- FeO (space group C2/c, No. 15): HSE net spin moment 0.0 μ_B/atom
- Er$_6$PtI$_{10}$ (space group P$\bar{1}$, No. 2), spin-unpolarized: r²SCAN+rVV10 average volume per atom 36 Å3/atom
- Hf9Ti11Si12 (space group P-62m): r²SCAN calculated density 7.74 g cm⁻³, ΔE vs. competing phases 7 meV/atom, cohesion energy 5.99 eV per atom, DOS at E$_F$ 0.42 per eV per atom
- wurtz-stannite Li$_2$CdSiS$_4$: r²SCAN G-modulus 19 GPa, Young modulus 50 GPa
- Pt (space group Fm-3m), (100) surface: r²SCAN E$_{surf}$ 2.1 J/m^2; vs experiment: Pt (Fm-3m): mean surface energy 2.28 J/m² (polycrystal)
- (100) SiAs$_2$Te$_4$ surface (space group P4$_2$/m, No. 84): r²SCAN+rVV10 ionization potential 5.0 eV
- PbAl$_4$O$_7$ (space group C2/c, No. 15): r²SCAN average volume per atom 13 Å3/atom
- WO$_2$F (space group P4/mmm, No. 123): r²SCAN formation energy from the elements -2.3 eV per atom
- NiPSe (space group Pbca, No. 61): r²SCAN (remark: the magnetic order is undecided) largest site-resolved magnetic moment 0.37 Bohr magnetons, net magnetization 0.00 T, Fermi-level spin polarization magnitude 0.00 %, ferromagnetic stabilization energy relative to the lowest competing magnetic order -2 meV per magnetic atom
- brucite-type Zn(OH)$_2$: HSE theoretical electronic band gap 4.6 eV
- Zr$_5$Si$_2$P$_2$ (space group Cmce, No. 64): r²SCAN formation energy from the elements -1.2 eV per atom
- Nb$_2$SiTe$_4$ (space group P2$_1$/c, No. 14): r²SCAN+rVV10 formation energy from the elements -0.6 eV per atom
- Yb$_2$HfTa$_2$C$_5$ (space group R$\bar{3}$m, No. 166): r²SCAN average volume per atom 13 Å3/atom
- Hf$_2$O (space group P$\bar{3}$m1, No. 164): r²SCAN net spin moment 0.0 μ_B/atom
- AgAlS$_2$ (space group P$\bar{4}$m2, No. 115): HSE theoretical electronic band gap 2.7 eV; vs experiment: AgAlS2 (chalcopyrite, I-42d): band gap 3.13 eV
- Al$_2$SiSe (space group I$\bar{4}$2d, No. 122): HSE theoretical smallest direct gap 1.97 eV, theoretical fundamental gap including spin–orbit effects 1.77 eV, calculated density 2.85 g cm⁻³, ΔE vs. competing phases 68 meV/atom